In2PbS5 (space group P1, No. 1) (using the In2SnS5 cell parameters) was studied in HSE, where its theoretical minimum direct energy gap equals 1.857 eV and its directional harmonic mean hole mass ⟨1/m_h*⟩⁻¹ equals 0.761 m_0.